Computed values

chalcopyrite magnesium germanium phosphide, face: (2 1 1) / r2SCAN+rVV10 / A({211})/A_total from the Wulff construction: 4 %